First-principles data

Calculations on TaMgLaSrO$_6$ in Pc, no. 7 with r2SCAN meta-GGA yield a maximum TSM electromechanical coupling k² of 0.3 %, a largest thin-film piezoelectric coefficient e$_{31}$,f of 0.29 C/m² and a max. energy harvesting FoM of 0.4 GPa.

Calculations on LiNbO3-type ZnGeO3 in R3c with r2SCAN meta-GGA yield a maximum TSM electromechanical coupling k² of 2.1 %, a largest thin-film piezoelectric coefficient e$_{31}$,f of 0.53 C/m² and a max. energy harvesting FoM of 1.8 GPa.

With r²SCAN+U and HSE06, we obtain for Fe$_2$OF$_3$ in Amm2, no. 38 a maximum TSM electromechanical coupling k² of 10.8 %, a largest thin-film piezoelectric coefficient e$_{31}$,f of 1.17 C/m² and a max. energy harvesting FoM of 10.2 GPa.

With r2SCAN meta-GGA, we obtain for TlZnPO4 in P21 a maximum TSM electromechanical coupling k² of 1.7 %, a largest thin-film piezoelectric coefficient e$_{31}$,f of 0.32 C/m² and a max. energy harvesting FoM of 0.86 GPa.